Simulation summary

[DFT-r2SCAN] amorphous InGaZnO4 (cooled at 3 K/ps), Zn atom (bonded to 4 O; 2.42 Å from the defect) (the higher in coupling of 2 such) at interstitial H (charge +1; as a hydroxyl; nearest metals In at 2.3 Å, Zn at 2.4 Å, Zn at 2.4 Å, Ga at 2.7 Å and In at 2.8 Å) (remark: such values missed their lab check; a learned potential made the glass; includes a lasting rearrangement of the glass): quadrupole coupling C_Q of ⁶⁷Zn = 20.2 MHz, field-gradient asymmetry η = 0.48